Simulation summary

Task: estimate the DD-r²SCAN result for F_O-F_O in cubic Sc₂O₃ (ground-state configuration in each charge state) (remark: the pair may not be bound; not checked against measurements).
Answer: lowest principal value of the elastic dipole (positive if it expands the crystal) (charge +2, Fermi level at the valence band top) 1.8 eV, middle principal value of the elastic dipole (positive if it expands the crystal) (charge +2, Fermi level at the valence band top) 3.9 eV and highest principal value of the elastic dipole (positive if it expands the crystal) (charge +2, Fermi level at the valence band top) 4.3 eV

Q: What does r²SCAN give for an H atom (of a hydroxyl; nearest O at 1.002 and 1.64 Å; its O has In at 2.22 Å (which has 5 O), In at 2.26 Å (5 O), In at 2.27 Å (6 O)) at interstitial H (charge +1; as a hydroxyl; nearest metals In at 2.5 Å, In at 2.6 Å, In at 2.7 Å, In at 2.8 Å and Zn at 2.9 Å) in In-Zn-O in the amorphous phase (In:Zn at. ratio 5:1) (remark: such values missed their lab check, which had only other elements; a learned potential made the glass)?
A: The quadrupole coupling C_Q of ²H is 0.188 MHz and the field-gradient asymmetry η is 0.05.